Computed values

optB88-vdW//rev-vdW-DF2 run on CH3N(CH2)CH3–H bond-breaking step N(CH3)3* → CH3N(CH2)CH3* + H* on Al-terminated D023-ZrAl3(110) (remark: the same calculation in rev-vdW-DF2 missed its lab check) finished: Ea from the adsorbed reactant = 1.51 eV, transition-state energy referenced to the vapour-phase reactant = 0.31 eV
RPBE//rev-vdW-DF2 run on reaction Ir(C2H4)2(Cp)* → Ir(C2H4)2* + (Cp)* on Ir(211) precovered with 1.6 (Cp) per nm², 1.82 nm² of surface per periodic cell (remark: an adsorbate's ring lies on the surface, and has nearly left its metal; the barrier may be too high, as the path starts above the reactants' lowest state; the saddle has no imaginary mode on a rigid slab; the reactant is unbound in this method, so this means little) finished: Ea from the adsorbed reactant = 0.01 eV
r2SCAN+rVV10//rev-vdW-DF2 run on the reaction Co(CH2CHCH2)(CO)3* → Co(CO)3* + CH2CHCH2* on Si-terminated CoSi2(111) precovered with 5.4 CH3 per nm², 1.49 nm² cell (remark: the same calculation in rev-vdW-DF2 missed its lab check on clean surfaces' barriers; the surface itself rearranges; the barrier may be far too high, as the path may not begin at the reactant's lowest pose; a lower path may have been missed) finished: Ea from the adsorbed reactant = 2.12 eV
r2SCAN+rVV10//rev-vdW-DF2 run on CH3CH2I* → CH3CHI* + H* on Rh(111) already carrying 9.9 × 10¹⁴ CO/cm², 1.01 nm² of surface per periodic cell (remark: the same calculation in rev-vdW-DF2 missed its lab check on clean surfaces' barriers; the slab's lower magnetic state isn't used) finished: Ea from the adsorbed reactant = 1.20 eV, transition-state energy referenced to the vapour-phase reactant = 0.02 eV
RPBE//rev-vdW-DF2 run on elementary step *SiBrI2 → *SiI2 + *Br over Sc/Si-terminated ScSi(010) (lattice parameters ordered c < a < b) (remark: the saddle is mainly another motion than the bond's breaking; a reactant or product has no intact minimum; further bonds break past the saddle) finished: Ea from the adsorbed reactant = 0.01 eV
r2SCAN+rVV10//rev-vdW-DF2 run on CH3CH(CH3)NH* dissociating to CH3CH(CH3)N* + H* on Al/Cu-terminated η2-CuAl(001) (b < c < a) (remark: the same calculation in rev-vdW-DF2 missed its lab check) finished: Ea from the adsorbed reactant = 1.60 eV
optB88-vdW//rev-vdW-DF2 run on reaction Ni(dmap)2* → Ni(CH3N(CH3)CH2C(CH3)O)(dmap)* + H* on Al/Ni-terminated NiAl(110) precovered with 4.9 Al(CH3) per nm², 1.64 nm² cell, dmap: 1-dimethylamino-2-propoxide (remark: the same calculation in rev-vdW-DF2 missed its lab check on clean surfaces' barriers; the layer rearranges into a higher form than its reference, and a lower one may exist; an adsorbed state may be short-lived; the barrier may be too high, as the path starts above the reactants' lowest state) finished: Ea from the adsorbed reactant = 1.30 eV
rev-vdW-DF2 run on C2H6* dissociation to 2 CH3* on the Si termination of Mo5Si3(110) (remark: this method missed its lab check) finished: Ea from the adsorbed reactant = 2.55 eV, transition-state energy referenced to the vapour-phase reactant = 2.31 eV
RPBE//rev-vdW-DF2 run on HCHO* → CH2* + O* on Mo(110) already carrying 12.5 × 10¹⁴ CO/cm², 1.12 nm² of surface per periodic cell (remark: the reactant is unbound in this method, so this means little) finished: Ea from the adsorbed reactant = 1.00 eV
rev-vdW-DF2 run on reaction AlH3(N(CH3)3)* → AlH2(N(CH3)3)* + H* on Al/Co-terminated CoAl(110) precovered with 14.3 Al per nm², 0.91 nm² of surface per periodic cell (remark: this method missed its lab check on clean surfaces' barriers; the barrier may be too high, as the path starts above the reactants' lowest state) finished: Ea from the adsorbed reactant = 0.47 eV, transition-state energy referenced to the vapour-phase reactant = -1.25 eV, ΔΔE_TS (covered − clean, each vs. gas phase) = 2.15 eV
r2SCAN+rVV10//rev-vdW-DF2 run on the reaction HfCp2* → Hf(cyclo[CCHCHCHCH])(Cp)* + H* on Hf/N-terminated HfN(100) (remark: the same calculation in rev-vdW-DF2 missed its lab check) finished: Ea from the adsorbed reactant = 0.79 eV
RPBE//rev-vdW-DF2 run on reaction Ti(N(CH3)2)2Cl2* → Ti(N(CH3)2)Cl2* + N(CH3)2* on Al-terminated Al3Ti(110) precovered with 7.1 CH3 per nm², 1.4 nm² of surface per periodic cell (remark: an adsorbed state may be short-lived; the layer has a lower arrangement that the search missed; the layer rearranges into a higher form than its reference, and a lower one may exist; the search may have missed a lower arrangement of the layer; the layer is metastable; only an estimate, as no saddle converged; the reactant is unbound in this method, so this means little) finished: Ea from the adsorbed reactant = 5.39 eV
r2SCAN+rVV10//rev-vdW-DF2 run on the reaction SiH3CH3* → SiH2CH3* + H* on Si-terminated hexagonal MoSi2(10-11) (remark: the same calculation in rev-vdW-DF2 missed its lab check) finished: Ea from the adsorbed reactant = 0.42 eV, transition-state energy referenced to the vapour-phase reactant = 0.10 eV
RPBE//rev-vdW-DF2 run on the reaction SiHCl3* → SiCl3* + H* on Si-terminated TaSi2(10-12) precovered with 7.9 Br per nm², 1.53 nm² cell (remark: the surface itself rearranges; the layer has a lower arrangement that the search missed; the barrier may be too high, as the path starts above the reactants' lowest state; the layer rearranges into a higher form than its reference, and a lower one may exist; may include a further rebuilding of the surface; the reactant is unbound in this method, so this means little) finished: Ea from the adsorbed reactant = 2.93 eV
optB88-vdW//rev-vdW-DF2 run on the reaction SiHCl3* → SiHCl2* + Cl* on Si-terminated tetragonal WSi2(112) precovered with 4.8 CH3 per nm², 1.24 nm² cell (remark: the same calculation in rev-vdW-DF2 missed its lab check on clean surfaces' barriers; the barrier may be too high, as the path starts above the reactants' lowest state; the layer rearranges into a higher form than its reference, and a lower one may exist) finished: Ea from the adsorbed reactant = 1.59 eV, transition-state energy referenced to the vapour-phase reactant = 1.21 eV, ΔΔE_TS (covered − clean, each vs. gas phase) = 1.15 eV
optB88-vdW//rev-vdW-DF2 run on reaction SiCl4* → SiCl3* + Cl* on Si-terminated MnP-type RhSi(011) (axes b < a < c) precovered with 12.6 Si per nm², 1.58 nm² of surface per periodic cell (remark: the same calculation in rev-vdW-DF2 missed its lab check on clean surfaces' barriers; the search may have missed a lower arrangement of the layer; the saddle is mainly another motion than the bond's breaking) finished: Ea from the adsorbed reactant = 0.50 eV, transition-state energy referenced to the vapour-phase reactant = -0.07 eV